Computed values

According to DFT-HSE06, a sulfur-for-nitrogen substitution (S$_{\mathrm{N}}$) (next to 1 As) in Mg$_{2}$AsN$_{3}$ (Cmc2$_{1}$) (1 in 24) has a unit-cell edge length a of 10.04 Å, a cell length b of 5.789 Å, a unit cell dimension c of 5.070 Å and a change in cell volume per atom of 3.116 %.
At the DFT-PBEsol level, the (10$\bar{1}$0) Ni$_{2}$AgIn surface (P$\bar{3}$m1) (10.2 Å film) shows an electronic density of states near the Fermi level (within about 0.2 eV) of 0.702 states/eV per atom.
According to DFT-PBEsol, the (100) surface of Na2PtS2 (Cmc21) (3.6 Å film) has an E$_{vac}$ − E$_{CBM}$ of 2.9 eV.
According to BEEF-vdW, Sr substituting for Ir in Mo3Ir (Pm-3n) (1 in 8) has an electronic density of states near the Fermi level (within about 0.4 eV) of 1.126 states/eV per atom.
At the DFT (LDA) level, the (100) Cd$_{6}$SSe$_{4}$Te surface (C2) (6.5 Å film) shows an E$_{vac}$ − E$_{CBM}$ of 4.3 eV.
According to r2SCAN+SOC, an aluminum-for-platinum substitution (Al$_{\mathrm{Pt}}$) in Y$_{4}$Rh$_{3}$Pt (P4/mmm) (1 in 4) (remark: doubtful: it includes the strain energy of another functional's geometry) has a substitution energy E$_{sub}$ of 1.9 eV.
At the optB88-vdW level, the (110) TiNb$_{2}$Mo surface (Fm$\bar{3}$m) (6.8 Å film) shows an electron work function of 4.7 eV.
At the DFT-HSE06 level, the (101) Zr$_{5}$Te$_{4}$ surface (I4/m) (10.8 Å film) shows a calculated band-gap energy of 0.0 eV.
According to DFT-PBEsol, the (010) surface of PdNi2Ge2 (Pm) (9.2 Å film) has a calculated band-gap energy of 0.0 eV.
At the HISS level, the (11$\bar{2}$0) Sc$_{4}$GaAlN$_{2}$ surface (P$\bar{6}$m2) (8.0 Å film) shows a calculated band-gap energy of 0.0 eV.
At the MACE-MPA-0 (machine-learned potential) level, a titanium-for-zirconium substitution (Ti$_{\mathrm{Zr}}$) in ZrTa$_{3}$Nb$_{4}$ (P4/mmm) (1 in 4) shows a substitution energy E$_{sub}$ of -0.1 eV.
According to DFT-r2SCAN, Fe substituting for Rh (7-fold site) in Nb4Rh5As5 (C2) (1 in 10) has a total magnetic moment per cell of 1 μ_B and a maximum site-projected spin moment of 1.390 μ_B.
According to DFT-PBEsol, Cu$_{8}$GaGe$_{2}$ (Immm) has a calculated band-gap energy of 0.0 eV.
According to DFT-PBEsol, In$_{4}$N$_{2}$PSb (Amm2) has an electronic density of states near the Fermi level (within about 0.4 eV) of 0.200 states/eV per atom.
At the r2SCAN+D3(BJ)-ATM level, BeCdSe$_{2}$ (Pmc2$_{1}$) shows a volume per atom of 22 Å³/atom.
According to LAK, RuPt$_{7}$Al$_{8}$ (Pm$\bar{3}$m) (remark: doubtful) has an electronic density of states near the Fermi level (within about 0.4 eV) of 0.374 states/eV per atom and an excess enthalpy over a mechanical mixture of Pm$\bar{3}$m RuAl and Pm$\bar{3}$m PtAl of -22.96 meV atom⁻¹.